{"formula": "rhombohedral Ag6HgF12", "sg": "R-3", "xc": "r2SCAN", "cell volume per atom [Å³/atom]": 15.1}
{"formula": "rhombohedral Y2Ru2Zn15", "sg": "R-3m", "xc": "r2SCAN", "cell volume per atom [Å³/atom]": 15.3}
{"formula": "tetragonal Zn2GeSe4", "sg": "I-4", "xc": "r2SCAN", "cell volume per atom [Å³/atom]": 23.9}
{"formula": "tetragonal La2CuN2", "sg": "I4/mmm", "xc": "r2SCAN", "cell volume per atom [Å³/atom]": 17.4}